Calculated properties

A Si atom (bonded to 4 O at 1.61 to 1.75 Å; 2.5 Å from the defect's centre; 4.6 Å into the amorphous SiO2 from the interface at the Si face (0001) of 4H-SiC) at an O vacancy (charge +1; spin moment 1 μB; 5.4 Å into the amorphous SiO2 from the interface at the C face (000-1) of 4H-SiC) in a stack of nitrided SiO₂ layer on the basal faces of 4H-SiC was studied in HSE06 ΔSCF (remark: atoms' shifts narrowly missed their lab check; one small model of the interface; the mean of any spin-split line; the carrier is trapped on other atoms nearby; the frozen core made Si's shifts 12% too large in test molecules; includes this model's interface dipole; not converged with the cell's size), where its Si 2p CLS vs. the mean BE inside defect-free 4H-SiC equals 4.42 eV.

Within HSE06 ΔSCF, a Si atom (bonded to 4 N at 1.66 to 1.84 Å; 2.9 Å from the defect's centre; 4.5 Å into the amorphous Si3N4 from the other interface) at a Si dangling bond (backed by three N) with Sb in place of the Si (charge 0; 6.6 Å into the amorphous Si3N4 from the interface) in a stack of layer of SiO₂ on top of Si₃N₄ (remark: atoms' shifts narrowly missed their lab check; one small model of the interface; the frozen core made Si's shifts 12% too large in test molecules) is found to have a Si 2p chemical shift from the average binding energy in the bulk-like region of the amorphous Si₃N₄ in the absence of the defect of -0.22 eV.

Ge on Y's site next to Si on Y's site in cubic Y2O3 [Ia-3] (charge +2, on the Y site with 6 O at 2.25 to 2.33 Å, atom: Si with 4 O at 1.66 to 1.69 Å, part of the defect) was studied in HSE06 ΔSCF on r2SCAN geometries (remark: such values missed their lab check; the frozen core may make Si's shifts 10 to 20% too large), where its ΔE_B(Si 2p) relative to Si_Y (q = +1) equals 0.03 eV.

Within r2SCAN ΔSCF on HSE06 geometries, a Si atom (bonded to 4 O at 1.58 to 1.69 Å; 2.7 Å from the defect's centre; 1.0 Å into the amorphous SiO2 from the interface) at an O vacancy with added H (charge +1; 0.4 Å into the orthorhombic Hf0.5Zr0.5O2 from the interface) in a stack of (100)-oriented orthorhombic Hf₀.₅Zr₀.₅O₂ on amorphous SiO₂ (remark: atoms' shifts narrowly missed their lab check; one small model of the interface; the alloy is an ordered stand-in; includes a wider rearrangement of the stack; the frozen core made Si's shifts 12% too large in test molecules) is found to have a Si 2p chemical shift relative to the same atom in the absence of the defect of 0.56 eV.